With PBE0-D3(BJ)//ωB97X-D3(BJ), we obtain for the gas-phase ion-pair formation e⁻ + MoO2Et → Mo(O)Et⁺ (rearranged) + O⁻ + e⁻ (remark: not checked against measurements; a ground state's spin is unsure) a thermodynamic threshold (T = 0 K) of 12.54 eV.
With PBE0-D3(BJ)//ωB97X-D3(BJ), we obtain for electron-impact ion-pair formation from gas-phase WFCl giving WF⁺ and Cl⁻ (remark: not checked against measurements; a ground state's spin is unsure) a thermodynamic threshold (T = 0 K) of 9.14 eV.
Calculations on Pd⁻ formation from gaseous Pd(CO) by electron attachment with loss of neutral CO with CCSD(T)//ωB97X-D3(BJ) (remark: not checked against measurements) yield a thermodynamic threshold (T = 0 K) of 1.33 eV.
Calculations on dissociative electron attachment to gas-phase CoBr(CO) yielding Co(CO)⁻ + Br with r2SCAN-D4//ωB97X-D3(BJ) (remark: not checked against measurements) yield a thermodynamic threshold (T = 0 K) of 3.13 eV.
Calculations on the appearance of F⁺ from gaseous SnF$_4$(PH$_3$) under electron impact (co-products: SnF$_3$(PH$_3$) + 2 e⁻) with B2GP-PLYP-D3(BJ)//ωB97X-D3(BJ) (remark: not checked against measurements) yield a thermodynamic threshold (T = 0 K) of 22.05 eV.
Calculations on the gas-phase dissociative ionization e⁻ + Ta(allyl)Cl4 → TaCl4 + allyl⁺ + 2 e⁻ with B2GP-PLYP-D3(BJ)//ωB97X-D3(BJ) (remark: not checked against measurements) yield a thermodynamic threshold (T = 0 K) of 10.05 eV.
Calculations on the gas-phase dissociative ionization e⁻ + SeMeBr → SeBr⁺ + CH3 + 2 e⁻ with PBE0-D3(BJ)//ωB97X-D3(BJ) (remark: not checked against measurements) yield a thermodynamic threshold (T = 0 K) of 11.58 eV.
With PBE0-D3(BJ)//ωB97X-D3(BJ), we obtain for dissociative electron attachment to gas-phase TeHF yielding TeF⁻ + H (remark: not checked against measurements) a thermodynamic threshold (T = 0 K) of 0.47 eV.
With B2GP-PLYP-D3(BJ)//ωB97X-D3(BJ), we obtain for the gas-phase dissociative ionization e⁻ + BMe(NH2) → B(NH2) + CH3⁺ + 2 e⁻ (remark: not checked against measurements) a thermodynamic threshold (T = 0 K) of 12.74 eV.
With r2SCAN-D4//ωB97X-D3(BJ), we obtain for the gas-phase EI fragmentation WOS + e⁻ → [WO]⁺ + S + 2e⁻ (remark: not checked against measurements; a ground state's spin is unsure) a thermodynamic threshold (T = 0 K) of 12.99 eV.
With ωB97M-V//ωB97X-D3(BJ), we obtain for the gas-phase dissociative ionization e⁻ + WO2(OEt)2 → WO2(OEt) + OEt⁺ (rearranged) + 2 e⁻ (remark: not checked against measurements) a thermodynamic threshold (T = 0 K) of 10.80 eV.
Calculations on the gas-phase dissociative electron attachment e⁻ + tBuSH → tBu⁻ + SH (parent molecule: tert-butanethiol) with CCSD(T)//ωB97X-D3(BJ) (remark: not checked against measurements) yield a thermodynamic threshold (T = 0 K) of 3.09 eV.
Calculations on the gas-phase ion-pair formation e⁻ + Pt(MeCp)Me → Pt(MeCp)⁺ + CH3⁻ + e⁻ with r2SCAN-D4//ωB97X-D3(BJ) (remark: not checked against measurements; a ground state's spin is unsure) yield a thermodynamic threshold (T = 0 K) of 9.75 eV.
Calculations on the gas-phase DI process e⁻ + Co(CO)(NO)(N$_2$) → 2e⁻ + Co(CO)(NO)⁺ + N$_2$ with ωB97M-V//ωB97X-D3(BJ) (remark: not checked against measurements; spin-contaminated) yield a thermodynamic threshold (T = 0 K) of 7.70 eV.
Calculations on the gas-phase dissociative electron attachment e⁻ + B(SiMe3)Cl2 → BCl2⁻ + SiMe3 with CCSD(T)//ωB97X-D3(BJ) (remark: not checked against measurements) yield a thermodynamic threshold (T = 0 K) of 2.43 eV.
With PBE0-D3(BJ)//ωB97X-D3(BJ), we obtain for the gas-phase dissociative electron attachment e⁻ + PhPO3H2 → C6H6O2P (SMILES O=[P](O)c1ccccc1) + OH⁻ (parent molecule: phenylphosphonic acid) (remark: not checked against measurements) a thermodynamic threshold (T = 0 K) of 3.28 eV.